First-principles data

With a mean-field microkinetic model on rev-vdW-DF2 (worse than guessing on published processes), we obtain for thermal atomic layer deposition of Ni2Si on the Ni-terminated (100) surface of δ-Ni2Si (lattice parameters b < a < c) by sequential exposure to NiCl2 and SiH3Cl (doses: 10 Pa for 2 s then 100 Pa for 10 s, with 5 s purges) (remark: this model missed its lab check; growth from the precursor alone may be false; some by-products' volatility is assumed; saturation is unsure, as dense layers rebuild the surface; by-products leave only because the model's crowding weakens their binding; unlimited, CVD-like growth from an endless supply of gas, off the film's composition, with solid NiCl2 favoured; the amount may depend on the film's assumed reach) a net Ni loading per cycle at T = 300 °C of 59 atoms/nm² and a net Si loading per cycle at T = 300 °C of 120 atoms/nm².